First-principles data

When As on O's site in rhombohedral YOF (R-3m) is calculated with DD-RSH-CAM, the minimum As–O interatomic distance in charge state +1 is 1.93 Å, the As off-site displacement, q = +1 is 0.40 Å, the minimum As–Y interatomic distance in charge state 0 is 2.60 Å, the As off-site displacement, q = 0 is 0.45 Å, the minimum As–Y interatomic distance in charge state -1 is 2.56 Å and the As off-site displacement, q = -1 is 0.57 Å.